compound  case  functional  remark  log10 of the uptake rate on Pt(111) over that on SiO2 (150 °C)  log10 of the uptake rate on Pt(111) over that on SiO2 (250 °C)  log10 of the uptake rate on Pt(111) over that on SiO2 (350 °C)
Pt(111) (clean) vs. a-SiO2 (4.1 OH nm⁻²)  initial uptake of tetrakis(ethylmethylamido)hafnium with no inhibitor, precursor gas at 10 Pa  transition-state theory on r²SCAN+rVV10 (no better than guessing on published processes)  this method missed its lab check on sticking probabilities; first steps on ideal surfaces, not a film's selectivity; one patch of a glass that a learned potential made; the slab has a lower form; this approach missed its lab check on selectivity; uptake on Pt(111) may be too high; uptake on SiO2 may be too high  0.0  0.0  0.0